Within HSE06, MgPb2SnTe2S2 (P2/m) (remark: doubtful: the cell and its end members may not have kept one structure) is found to have an energy relative to the composition-weighted average of MgPb₂SnTe₄ and MgPb₂SnS₄ in their P2/m forms of 87.91 meV/atom.

ordered Sn₀.₁₂₅Ge₀.₁₂₅Si₀.₇₅ (#111) (biaxial ε_∥ = -1.2%, (001) plane) was studied in PBEsol, where its lowest q = 0 optical phonon frequency ν_opt (minus sign if imaginary) equals 74.78 1/cm.

LaNiZn₄ (#187) was studied in r2SCAN, where its theoretical density equals 7.499 g/cm³, its avg. NN distance r_NN equals 2.660 Å, its lattice parameter a equals 5.289 Å, its lattice constant c equals 4.197 Å and its average distance from the La site to its 18 nearest neighbors equals 3.269 Å.

Within r2SCAN+D3(BJ)-ATM, calcium stannate (#148) (-1% strain applied along the [11-20] axis) is found to have a strain energy of 0.710 meV/atom and a tension-positive uniaxial stress of -1.692 GPa.